Computed values

crystal  system  method  remark  result
rutile TiO2 with 1 Al for Ti and 1 Cl for O in 8 formula units  lowest arrangement found, stress-free, space group Cm, the ideal rutile cell's axes a ≤ b  r2SCAN+rVV10  this method missed its lab check; the cell is polar, so this may be a frozen ferroelectric's response; undoped rutile TiO2 comes out much too soft  soft-mode frequency along the a axis 72 cm-1; b-axis soft-mode frequency 72 cm-1; soft-mode wavenumber along c 122 cm-1; ratio of the soft-mode dielectric strength to the ionic permittivity along a 0.24; soft-mode fraction of the ionic dielectric tensor component ε$_{ion}$,bb 0.24; ratio of the soft-mode dielectric strength to the ionic permittivity along c 0.22
W (110), bare  reaction MoCp2H2 → MoH(C5H5)2* + H* (MoCp2H2 = bis(cyclopentadienyl)dihydridomolybdenum) at a full inhibitor layer of (dimethylamino)trimethylsilane (bound by SiMe3(NMe2) → SiC5H14N* + ½ H2; 2.0 per nm²), less one molecule per cell,, 1.48 nm² supercell  optB88-vdW//r2SCAN+rVV10  not checked against measurements  ΔE$_{rxn}$ (separated reactants → adsorbed products) -3.48 eV
Ga dangling bond (backed by two As and one O) with added F near the interface of Al2O3 on cation-terminated In0.5Ga0.5As(001)  0.4 Å into the In$_{0.5}$Ga$_{0.5}$As from interface 1, its upper cation-terminated (001) face against Al$_2$O$_3$  HSE06  one site in one model; shallow levels aren't counted; a lower structure may be missing  charge state stable throughout the band gap of In$_{0.5}$Ga$_{0.5}$As 0.00 e
gas-phase dissociation La(iPrCp)2⁻ → La(iPrCp)⁻ + iPrCp  -  ωB97M-V//ωB97X-D3(BJ)  not checked against measurements; a ground state's spin is unsure; spin-contaminated  energy of dissociation at 0 K 4.11 eV
an isolated pair of neutral C and Zn atoms  lowest electronic state found, head-on collision, by centre-of-mass energy  scalar-relativistic Hartree-Fock  not checked against measurements  turning-point distance for a collision energy of 1000 eV 0.3533 Å; turning-point distance for a collision energy of 3000 eV 0.217 Å
alpha-quartz SiO$_2$  substitutional Se impurity at the O site  DD-RSH-CAM  the carriers may be the host's own; a charge may not be stable  highest stable charge state 2 e
N substituted for one Mo atom 0.1 Å beneath the Mo/Si-terminated tetragonal MoSi$_2$(110) surface  nitrogen relaxes away from the ideal site  rev-vdW-DF2  metastable, as the impurity lies over 1 eV lower away from the site  vertical offset of N above the highest atoms of the clean substrate 0.08 Å; deviation of the nitrogen atom from the regular lattice position 1.36 Å; shortest d(N–Si) 1.77 Å; Bader charge on N -2.12 e; largest shift in a host atom's position 0.50 Å
amorphous MoO$_3$ slab model of molybdenum native oxide with 4.1 OH/nm² compared to an amorphous SiO$_2$ slab with 4.1 OH/nm²  initial uptake of MoCl5 after the inhibitor butanethiol (100 Pa; a layer with a one-molecule gap in each cell wherever it stays), p$_{precursor}$ = 10 Pa  transition-state theory on rev-vdW-DF2//r2SCAN+rVV10 (no better than guessing on published processes)  this method missed its lab check on sticking probabilities; first steps on ideal surfaces, not a film's selectivity; one patch of a glass that a learned potential made; the limits are for a further step that takes 1 s or no time; the slab has a lower form; this approach missed its lab check on selectivity; uptake on SiO2 may be too low; uptake on oxidised Mo is rough  lower limit of log10 of the uptake rate on oxidised Mo over that on SiO$_2$ at 250 °C -1.5; upper estimate of the log10 relative uptake rate, surface-oxidized Mo versus SiO$_2$, at 250 °C 1.9